{"formula": "pyrochlore calcium pyroantimonate", "case": "element: O", "xc": "DFT-r2SCAN", "mean screening shift of the O 1s core level [eV]": 1.76}